First-principles data

compound; system; theory; result
Sc-doped wurtzite GaN with Sc on 16.7% of cation sites, filling adjacent (0001) planes one after another; zero stress, Ga₄₀Sc₈N₄₈ supercell, homogeneous polarization switching via the layered hexagonal phase; r²SCAN+rVV10; "½ΔP on switching, c-axis component 127.6 μC/cm²; mean anion displacement relative to the cations 1.273 Å; effective charge per anion over the polarisation reversal path -2.95 e"
Sc-doped wurtzite AlN (50% of cations replaced), dopants in full columns along [0001]; zero stress, Al₂₄Sc₂₄N₄₈ supercell, homogeneous polarization switching via the layered hexagonal phase; LDA; ½ΔP on switching, c-axis component 51.2 μC/cm²